First-principles data

Al4N3P [P3m1]
functional: DFT (PBEsol)
formation energy: -1.01 eV/atom